Calculated properties

- NO-adsorbed hydroxylated m-HfO2 (001) surface, 7.6 bridging OH groups/nm², coverage 0.95 per nm², intact: rev-vdW-DF2//r2SCAN+rVV10 (remark: not checked against measurements) adsorption energy (negative if bound) -0.45 eV
- CH3CH(CH3)OH adsorbed on the Mo(110) surface precovered with 10.7 × 10^14 F atoms/cm², 1.12 nm² cell: r2SCAN+rVV10//rev-vdW-DF2 (remark: the same calculation in rev-vdW-DF2 missed its lab check on clean surfaces; the layer has a lower arrangement that the search missed) adsorption energy (negative if bound) -1.53 eV, change in adsorption energy from the clean surface (positive if weaker) -0.34 eV